{"formula": "missing O atom near the interface of a SiO2 film on Si(001)", "case": "at a depth of 0.6 Å in amorphous SiO2 from interface 2, 2-fold coordinated by Si", "xc": "HSE06", "remark": "one site in one model; one charge is only metastable; this method missed its lab check", "trap energy E_T − E_V for the +2/+1 transition, referenced to the Si valence band [eV]": -0.23, "CTL (+2/+1) depth below the Si CBM [eV]": 1.36, "+2/+1 CTL referenced to the VBM of amorphous SiO2 [eV]": 3.62, "CTL (+2/+1) depth below the a-SiO2 CBM [eV]": 3.85, "trap energy E_T − E_V for the +2/0 transition, referenced to the Si valence band [eV]": -0.92, "CTL (+2/0) depth below the Si CBM [eV]": 2.04}
{"formula": "Si dangling bond back-bonded to three Si atoms near the interface of a Si(001)/SiO2/Al-doped HfO2 stack", "case": "interface 4 (lower Si(001) face in contact with SiO2), 0.7 Å into the Si", "xc": "HSE06", "remark": "one site in one model; this method failed its lab check", "trap energy E_T − E_V for the 0/-1 transition, referenced to the Si valence band [eV]": 0.97, "CTL (0/-1) depth below the Si CBM [eV]": 0.16, "0/-1 CTL referenced to the VBM of amorphous HfO2 [eV]": 4.53, "CTL (0/-1) depth below the a-HfO2 CBM [eV]": 1.02, "0/-1 CTL referenced to the VBM of amorphous SiO2 [eV]": 4.78, "CTL (0/-1) depth below the a-SiO2 CBM [eV]": 2.69}
{"formula": "interstitial H near the interface of Si3N4 on Si(001)", "case": "4.3 Å into the amorphous Si3N4 from interface 2, bonded to 1 N at charge +1, bonded to 1 Si at charge -1", "xc": "TASK", "remark": "one site in one model; one charge is only metastable; the same calculation in HSE06 missed its lab check", "trap energy E_T − E_V for the +1/0 transition, referenced to the Si valence band [eV]": 2.54, "trap energy E_T − E_V for the 0/-1 transition, referenced to the Si valence band [eV]": -1.14}